LiAg2CoF6 [P-1, #2] was studied in r²SCAN+U, where its V/N equals 13.1 Å3/atom.

Pb3(BO3)F3 [P1, #1] was studied in r2SCAN meta-GGA, where its V/N equals 17.7 Å3/atom.